First-principles data

We ran HSE06+SOC on conduction electrons in CdBeTe2 [Pmn2_1] and found that its 900 K Seebeck coefficient when doped to 1e+18 carriers per cubic centimeter is -585 μV/K, its 900 K Seebeck coefficient when doped to 1e+19 carriers per cubic centimeter is -389 μV/K, its 900 K Seebeck coefficient when doped to 1e+20 carriers per cubic centimeter is -215 μV/K and its 900 K Seebeck coefficient when doped to 1e+21 carriers per cubic centimeter is -112 μV/K. We ran DFT-r2SCAN on L12 TaIr3 [Pm-3m] and found that its mean Ta on-site force constant is 213 N/m and its mean Ir on-site force constant is 263 N/m.